DFT results

- La2CdZnSbPO2 in I212121: MACE-MPA-0 (machine-learned potential) Hill-averaged shear modulus GH 29.57 GPa, modulus of elasticity (Hill average) 78.03 GPa, maximum zone-centre phonon frequency ω_max of the modelled cell 460.3 cm^-1, energy of mixing ΔE_mix (reference states: La₂CdZnSb₂O₂ and La₂CdZnP₂O₂, both in space group P4̄m2) 19.30 meV per atom, polycrystalline Poisson's ratio ν (Hill average) 0.319, aggregate compressional wave velocity VP 4.173 km s⁻¹